According to PBEsol, the band of the antisymmetric Mo-C stretch of C bonded to Mo and O (mixed with the skeletal bend at C bonded to Mo and O; skeletal bend at Mo bonded to five C and O; 3 modes per cell) at the reacting site after the step Mo(CO)6 → Mo(CO)5* + CO on α-cristobalite SiO2(101) with 4.9 single silanols per nm² (1.6 nm² cell) (remark: not checked against measurements; the product may have lower forms; less sure, as it couples to atoms that were held) has an IR intensity per cell with the field normal to the surface of 13 km/mol.
According to r2SCAN ΔSCF on r2SCAN+rVV10 geometries, a Cl atom (bonded to P; one of 3 alike) of intact adsorbed PCl3 on bare (111)-oriented iridium surface (surface concentration Γ = 0.98 nm⁻²) (remark: its lab check passed, but had no case like this; at best metastable, as a reacted form is lower) has an E_B(Cl 2p3/2) (E_F = 0, calibrated to one experimental line) of 199.21 eV.
At the rev-vdW-DF2 level, an ordered monolayer of the phosphonic acid C6H2F5O3P (R-PO(OH)2 → RPO3H* + H*, R = pentafluorophenyl, H* on a surface anion) on unmodified HfO2(-111) in the monoclinic phase (packing density 3.44 molecules/nm², 3 per supercell) (remark: this kind of calculation missed its lab check) shows a coating thickness t (highest atom of the surface before coating to highest atom of the monolayer, H ignored) of 7.1 Å.
According to rev-vdW-DF2//r2SCAN+rVV10, the etch step *Al + *OH + HI(g) → *Al-I + H2O(g) (HI turning OH into H2O) on amorphous Al2O3 (7.2 OH/nm²) (periodic surface cell, 1.11 nm² in area) (remark: not checked against measurements; a better way to the gas may need less; a higher saddle may lie on the way; a lower path may exist; one patch of a glass that a learned potential made; other bonds change too; the saddle covers only a later part of the step; the surface is metastable, as it has a lower form) has an overall barrier including desorption (largest rise from any state to a later one) of 0.55 eV.